First-principles data

* V_O with added H near the a-SiO₂/a-InGaZnO₄ interface (model 2), 5.7 Å into the a-SiO₂ from interface 2: HSE06 (remark: one site in one model; shallow levels aren't counted; the passivant doesn't stay bonded at the defect; its depth differs with its charge) equilibrium trap charge state with EF at Ev of a-InGaZnO₄ 3 e, defect charge state with the Fermi level at the conduction band edge of amorphous InGaZnO₄ 1 e